First-principles data

* SbVS4 in P2/m, sheet, 1 layer: r2SCAN+D3(BJ) (remark: doubtful) electronic DOS in a window of about ±0.2 eV centered on the Fermi energy 0.338 states/eV per atom
* (101) CaFe2Si2 surface in I4/mmm, No. 139, 10.8 Å film: hybrid DFT (HSE06) (remark: doubtful: it includes the strain energy of another functional's geometry) surface energy 1.50 J m-2
* TiAl2 in I41/amd, No. 141, Ni atom occupying a Ti lattice site, 1 in 8: DFT (r2SCAN) electronic DOS in a window of about ±0.4 eV centered on the Fermi energy 0.440 states/eV per atom
* Hf3PtSe8 in C2/m, No. 12, two-dimensional crystal, 1 layer: N12 (remark: doubtful: it includes the strain energy of another functional's geometry) formation energy from the elements -1.01 eV per atom
* Sn4GeSSe9 in Cm, No. 8, two-dimensional crystal, 2 layers: r2SCAN+D3(BJ) (remark: doubtful) electron affinity χ 5.42 eV
* (110) Bi3InTe6 surface in Cmc21, No. 36, 9.6 Å film: PET-OMat-S (machine-learned potential) surface energy -0.01 J m-2
* Ni2ZrGe2 in I4/mmm, No. 139: hybrid DFT (HSE06) electronic DOS in a window of about ±0.4 eV centered on the Fermi energy 0.394 states/eV per atom
* SnPtSe4 in P-3m1, No. 164, neutral Pt antisite on the Se site (next to 3 Sn), 24-atom cell: rev-vdW-DF2 mean radial displacement of the defect's first coordination shell (positive outward) -0.191 angstrom, maximum atomic displacement in the host lattice 0.275 angstrom
* Mg3Zn3S4Te2 in P3m1, No. 156, Br atom occupying a S lattice site (site 2 of 4), 1 in 12: PBEsol+D3(BJ) calculated largest gap near EF 0.272 eV, calculated energy of the lowest unoccupied state relative to the highest occupied state 0.000 eV
* trirutile-type NiTa2O6, Sn atom occupying a Ta lattice site, 1 in 8: DFT (r2SCAN) ΔE_sub 6.07 eV
* Ti6VSb2 in P-62m, neutral Sb-on-Ti antisite (13-fold site), 27-atom cell, from the pure elements: DFT-PBEsol E_form 1.57 eV
* NaBiTi2O6 in P4mm, No. 99, neutral interstitial Bi, 30-atom cell: DFT-PBEsol maximum atomic displacement in the host lattice 2.388 angstrom